[transition-state theory on optB88-vdW//r2SCAN+rVV10] pristine Ru(0001), (2,4-dimethylpentadienyl)(ethylcyclopentadienyl)ruthenium adsorbed on a full inhibitor layer of bis(dimethylamino)dimethylsilane (bound by SiMe2(NMe2)2 → SiC6H17N2* + ½ H2; 1.9 per nm²), 1.57 nm² supercell (remark: not checked against measurements; with estimated vibrations): k_B T² d ln k_des/dT for molecular desorption at 250 °C = 0.84 eV, common logarithm of k_des in s⁻¹ for the molecularly adsorbed species leaving intact at 150 °C = 8.9, common logarithm of k_des in s⁻¹ for the molecularly adsorbed species leaving intact at 250 °C = 10.8, common logarithm of k_des in s⁻¹ for the molecularly adsorbed species leaving intact at 350 °C = 12.1
[ωB97M-V/SMD//B3LYP-D4 with 12 explicit outer waters] the aqueous equilibrium [TaF5(OH)]⁻ ⇌ [TaOF5]²⁻ + H⁺ (remark: this method missed its lab check; the method's mean absolute error on like measurements is 1.6 log units): acid dissociation constant (pKa) at 25 °C = 5.5, standard Gibbs free energy of reaction at 25 °C = 31.4 kJ/mol
[HISS] defect complex of Mg_Ga and H near the interface of amorphous HfO2 on amorphous InGa3Zn2O8, depth in a-InGa3Zn2O8 = 2.9 Å, relative to interface 1 (remark: one site in one model; the same calculation in HSE06 missed its lab check): +2/0 CTL referenced to the VBM of amorphous InGa3Zn2O8 = 1.74 eV
[r2SCAN] Ir (fcc) sigma-7 (321)[-111] symmetric tilt grain boundary with O solute, one impurity atom per 0.83 nm² (remark: this method missed its lab check): energy change on moving the solute from a substitutional site in bulk Ir to the most stable segregation site = -1.12 eV
[PBEsol on r2SCAN+rVV10 geometries] perovskite SrTiO3, (110) film clamped to the lattice of LaNiO3, space group Imm2, pseudocubic axes a ≤ b (remark: not checked against measurements): mean Born effective charge Z*_aa of Sr = 2.55 e, average Sr Born charge Z* parallel to b = 2.55 e, average dynamical effective charge of strontium in the c direction = 2.51 e, mean Born effective charge Z*_aa of Ti = 7.19 e, average Ti Born charge Z* parallel to b = 7.20 e, average dynamical effective charge of titanium in the c direction = 7.39 e
[HSE06-D3(BJ)//r2SCAN+rVV10] OH-terminated 4H-SiC(0001) (one OH per surface Si atom), etch step (*C)3Si(OH) + HCl(g) → (*C)3SiCl + H2O(g) (HCl replacing OH), 0.98 nm² surface cell (remark: on the hexagonally stacked one of this polytype's two terraces; the saddle may be that of another motion): calculated E_gap (thin slab, incl. surface states, TS) = 3.00 eV
[PBE0-D3(BJ)//ωB97X-D3(BJ)] gas-phase dissociative ionization e⁻ + SiCl2(SMe) → SiCl2 + SMe⁺ + 2 e⁻ (remark: not checked against measurements): thermodynamic threshold energy at 0 K = 11.19 eV
[PBEsol on HSE06 geometries] Ge(001) with an overlayer of HfO2, model's 6 O atoms bonded to two Ge and one Hf in the amorphous HfO2 in a stack (remark: atoms' shifts narrowly missed their lab check; one small model of the interface): mean initial-state O 1s binding energy shift relative to the average in the amorphous HfO2 interior = 1.60 eV, minimum initial-state ΔBE(O 1s) vs. mean line in the a-HfO2 interior = 1.35 eV, max initial-state ΔE_B(O 1s) relative to the average E_B inside the amorphous HfO2 = 2.11 eV
[HSE06] calcium- and titanium-codoped wurtzite Al0.67Sc0.33N, with 4.17% and 4.17% of cation sites occupied, respectively, zero stress, one Al28Sc16Ti2Ca2N48 special quasirandom structure (SQS) (remark: the same calculation in r2SCAN+rVV10 missed its lab check): thickness-mode electromechanical coupling coefficient kt² = 22.4 %
[transition-state theory on r2SCAN+rVV10] α-cristobalite SiO2(101) with 4.9 single silanols per nm², reaction O-[C3H9Si]* + Ru(EtCp)2 → O-Ru(EtCp)* + [C3H9Si]EtCp (Ru(EtCp)2 = bis(ethylcyclopentadienyl)ruthenium) at a full inhibitor layer of (dimethylamino)trimethylsilane (bound by SiMe3(NMe2) + H* → SiC3H9* + C2H7N; 2.5 per nm²), 1.63 nm² cell, gas at 10 Pa (remark: not checked against measurements; from a constrained structure, not a true saddle; with estimated vibrations): log10 of the first-order pre-exponential factor for reaction of the adsorbed species in s⁻¹ at 250 °C = 11.1, log10 of the forward rate constant from the adsorbed state (s⁻¹) at 250 °C = -38.5
[ωB97M(2)//PBE0-D3(BJ)] gas-phase reaction Ge(SiH3)Cl3 → Ge(SiH3)Cl2 + Cl: bond dissociation energy at 298 K (as an enthalpy) = 382.4 kJ/mol
[r2SCAN] non-crystalline In–Ga–Zn oxide with [In]:[Ga]:[Zn] = 1:1:2, Ga atom (bonded to 5 O; 2.50 Å from the defect) at an O vacancy (charge 0; the missing O was bonded to 1 In, 1 Ga and 2 Zn; nearest metals Zn at 1.6 Å, In at 1.9 Å, Zn at 2.3 Å, Ga at 2.5 Å and Zn at 3.2 Å) (remark: such values missed their lab check; a learned potential made the glass; it may ionize in a larger cell; includes a lasting rearrangement of the glass): ⁷¹Ga C_Q = 24.7 MHz, electric field gradient asymmetry parameter = 0.79
[PBEsol] polar orthorhombic (Pca21) ZrO2 with Er on 6.25% of the cation sites and compensating vacancies on 1.56% of the O sites, (111) film, equibiaxial strain -2%, one SQS realization, cell contents Zr30Er2O63 (remark: not checked against measurements): a = 5.215 angstrom, lattice constant b = 5.032 angstrom, c-axis lattice parameter = 5.078 angstrom
[r2SCAN] non-crystalline In–Ga–Zn oxide with [In]:[Ga]:[Zn] = 1:1:4, O atom (bonded to 1 Ga and 3 Zn; 3.76 Å from the defect) at an O vacancy (charge +2; the missing O was bonded to 1 In and 3 Zn; nearest metals In at 1.6 Å, Zn at 2.5 Å, Zn at 2.5 Å, Zn at 2.7 Å and Ga at 3.0 Å) (remark: such values missed their lab check; a learned potential made the glass): NQCC C_Q for ¹⁷O = -2.70 MHz, electric field gradient asymmetry parameter = 0.68
[RPBE on rescaled rev-vdW-DF2 geometries] Ta_Mo defect 1.4 Å below the Mo(100) surface (remark: the same calculation in rev-vdW-DF2 missed its lab check on pure metals): substitution energy of Ta for Mo relative to bulk Ta and bulk Mo = -0.29 eV, solute segregation energy (zero at the corresponding site 4.6 Å deep, negative where this site is more stable) = 0.03 eV
[HSE06 on r2SCAN geometries] amorphous Ga-Zn oxide (Ga:Zn = 2:1), O atom (neighbours Ga at 1.91 Å (which has 4 O), Ga at 1.94 Å (4 O), Ga at 1.96 Å (4 O); 2.22 Å from the defect) at an O vacancy (charge +1; the missing O was bonded to 3 Ga; nearest metals Ga at 1.6 Å, Ga at 1.8 Å, Ga at 1.9 Å, Ga at 3.3 Å and Zn at 3.5 Å) (remark: not checked against measurements; a learned potential made the glass; it may ionize in a larger cell; this form is never the stable one in HSE06): isotropic hyperfine interaction constant of the ¹⁷O nucleus = -129 MHz, ¹⁷O hyperfine principal value (smallest in magnitude) = -119 MHz, ¹⁷O hyperfine coupling A_yy (intermediate-magnitude principal value) = -119 MHz, oxygen-17 principal hyperfine parameter A of largest magnitude = -149 MHz
[HSE06 (partly with r2SCAN force constants) + T-matrix and Boltzmann transport] beta-gallium(III) oxide, Ga-site As, octahedral Ga position, defect charge +2, N_defect = 1 x 10^20 cm^-3, carrier scattering of phonons omitted (remark: the same calculation in r2SCAN missed its lab check on dopants that give free carriers; the defect's scattering is probably a little low; the longest shear waves are probably too slow): mean phonon relaxation rate due to defect scattering at 1 THz = 0.14 ns⁻¹
[transition-state theory with Eckart tunneling on ωB97M-V//ωB97X-D3(BJ)] the gas-phase protolysis TiBr4 + (CH3)2NNH2 → Ti(CH3N(CH3)NH)Br3 + HBr (remark: this method missed its lab check on rates): log10 of the reaction efficiency k/k_coll at 100 °C in the high-pressure limit = -6.8, log10 of the reaction efficiency k/k_coll at 200 °C in the high-pressure limit = -6.6, log10 of the reaction efficiency k/k_coll at 300 °C in the high-pressure limit = -6.5, log10 of the reaction efficiency k/k_coll at 400 °C in the high-pressure limit = -6.4
[r2SCAN+rVV10] AlN(10-10) passivated with one NH2 group on every outermost Al and one H atom on every outermost N, band of the scissor of NH2 bonded to Al (mixed with the scissor of NH2 bonded to Al and Mo; 5 modes per cell) at the reacting site after the step N-H* + MoO2Cl2 → N-MoO2Cl* + HCl, cell area 0.9 nm² (remark: not checked against measurements; the product may have lower forms): surface-normal component of the infrared intensity per cell = 56 km/mol
[scalar-relativistic r2SCAN] pair of neutral Xe and Au atoms in vacuum, collision: head-on, energy: CM frame, electronic state: lowest found (remark: not checked against measurements): classical turning point at 1 eV = 2.280 angstrom, classical turning point at 3 eV = 2.081 angstrom, classical turning point at 10 eV = 1.827 angstrom, classical turning point at 30 eV = 1.573 angstrom, classical turning point at 100 eV = 1.288 angstrom, classical turning point at 300 eV = 1.039 angstrom
[HSE06] substitutional chlorine impurity (Cl_O) in an amorphous oxide of In and Zn in the atomic ratio 1:1, former O site (4 × In, originally 2.10, 2.14, 2.17, 2.18 Å), E_F at CB edge, vs. 1/2 Cl2 and 1/2 O2 (remark: a learned potential made the glass; not checked against measurements; one site in one model): energy required to form the defect in charge state +1 = 1.72 eV
[r2SCAN] non-crystalline In–Ga–Zn oxide with [In]:[Ga]:[Zn] = 5:1:6, O atom (bonded to 1 In and 3 Zn; 2.72 Å from the defect) at an O vacancy holding two H (charge 0; as two H on metals; the missing O was bonded to 1 In and 3 Zn; nearest metals Zn at 1.9 Å, Zn at 1.9 Å, In at 2.1 Å, Zn at 2.2 Å and In at 3.6 Å) (remark: not checked against measurements; a learned potential made the glass; with the core hole its sign may differ): initial-state O 1s core-level binding energy shift relative to the O average in the defect-free film = -0.39 eV, initial-state oxygen 1s core-electron binding energy minus that of the same atom without the defect = 0.28 eV
[r2SCAN] non-crystalline In–Ga–Zn oxide with [In]:[Ga]:[Zn] = 2:1:3, In atom (bonded to 6 O; to 5 O without the defect; 2.90 Å from the defect) at interstitial H (charge +1; as a hydroxyl; nearest metals Zn at 2.3 Å, Zn at 2.4 Å, Ga at 2.5 Å, In at 2.9 Å and In at 2.9 Å) (remark: such values missed their lab check, which had only other elements; a learned potential made the glass): ¹¹⁵In nuclear quadrupole coupling constant (C_Q) = -408 MHz, electric field gradient asymmetry parameter = 0.26
[PBEsol ΔSCF on r2SCAN+rVV10 geometries] non-crystalline HfO2 carrying 6.7 OH per nm² of surface, F atom (bonded to Si; accepting an H bond from O; one of 2 alike) of intact adsorbed SiF4, adsorbed at a surface density of 0.84 × 10¹⁴ per cm² (remark: not checked against measurements; one small patch, and a learned potential made the glass): F 1s binding energy minus that of F bonded to Si in gaseous SiF4 = -4.64 eV
[r2SCAN with HSE06 band edges] diamond (carbon), substitutional W atom: ZPL of the conduction-band-to-defect transition (initial charge state +1) = 3.94 eV, Franck–Condon shift for electron capture at charge +1 = 0.19 eV, mean energy of the phonons coupled to electron capture by a center of charge +1 = 97 meV, lower limit of the Huang-Rhys parameter for electron capture at q = +1 = 1.9, configuration-coordinate crossing-point barrier for electron capture by the +1 charge state = 18.99 eV, spectral width of the emission at T = 300 K (e⁻ capture, initial q = +1) = 0.32 eV
[PBE0-D3(BJ)/SMD//B3LYP-D4] oxidation by aqueous H2O2 of the Si–Si bond in silicon modeled as a Si(OH)3–SiH3 cluster, with 4 extra water molecules treated explicitly, 1 mol L⁻¹ etchant, oxidation via a multistep mechanism (remark: this method missed its lab check): reactant-complex free energy at 25 °C, referenced to the free reactants = 9.4 kJ/mol, free energy of the adduct intermediate relative to the isolated reactants at 25 °C = 65.8 kJ/mol, ΔG‡ of TS2 measured from the separated reactants at 25 °C (Si–O formation with Si–Si and O–O scission and 2 H transfers) = 80.1 kJ/mol, product-complex free energy at 25 °C, referenced to the free reactants = -521.0 kJ/mol
[r2SCAN+rVV10] polar o-phase (Pca21) Hf0.5Zr0.5O2(001) with RuAl(110) top and bottom contacts shorted together, 6 cation planes thick, ordered alloy, CsCl-type RuAl strained to fit the film, abrupt single-domain model, polarization counted from cubic fluorite, at the interface that the polarization points toward (remark: not checked against measurements; the film reconstructed here): O(film)–Al(electrode) contacts per unit interface area = 5.0 per nm², min. contact length (film O to electrode Al) = 1.83 angstrom, ⟨d⟩ of O(film)–Al(electrode) contacts = 1.91 angstrom, O(film)–Ru(electrode) contacts per unit interface area = 7.6 per nm², min. contact length (film O to electrode Ru) = 2.16 angstrom, ⟨d⟩ of O(film)–Ru(electrode) contacts = 2.33 angstrom
[r2SCAN] titanium nitride (space group #225), free-standing wire, 1.19 nm across and running along [100],, longitudinal transport at 300 K, one 50-atom Ti25N25 unit per period (remark: not checked against measurements): Sharvin conductance = 16.5 G₀, conductance per unit cross-section in the ballistic limit = 1.14 ×10¹⁵ S/m², (G_bal/A)/(G_bal/A)_bulk = 1.02, conductivity ratio σ/σ_bulk assuming equal, constant relaxation times = 0.840
[ωB97M-V//ωB97X-D3(BJ)] gaseous SnCl2(OSiMe3), name: dichloro(trimethylsiloxo)tin (remark: not checked against measurements): adiabatic ionization energy (rearranged cation) = 6.69 eV
[PBE0-D3(BJ)/SMD//B3LYP-D4] aqueous hydrolysis of the silicon–nitrogen bond by H2O in silicon nitride modeled as the Si(NHSiH3)(NH2)2-NHSiH3 cluster, +3 explicit H2O, pure H2O, associative (remark: this method missed its lab check; the change with temperature is unreliable; ωB97M-V's Si-N barriers are far below those from measured etch rates): common logarithm of the transition-state theory (TST) rate per bond per second in pure water at 80 °C = 0.4, common logarithm of the transition-state theory (TST) rate per bond per second in pure water at 160 °C = 1.1
[ωB97M-V//PBE0-D3(BJ)] gas-phase reaction NiHCl → Ni + HCl (remark: not checked against measurements; a ground state's spin is unsure; the program warned about an electronic state): reaction enthalpy at 298 K = 170.0 kJ/mol, ΔG (298 K, 1 bar) = 142 kJ/mol, ΔG (500 K, 1 bar) = 122 kJ/mol, ΔG (700 K, 1 bar) = 103 kJ/mol
[r2SCAN+rVV10] clean (110) surface of InP, reaction CBr4(g) → CBr3* + Br* (dissociative adsorption; CBr3 goes to the P atom and Br to the In atom) at two top atoms that surface each other across a trough (bare In and bare P), 1.47 nm² surface cell (remark: this method missed its lab check on barriers; other bonds change too): reverse activation energy = 1.89 eV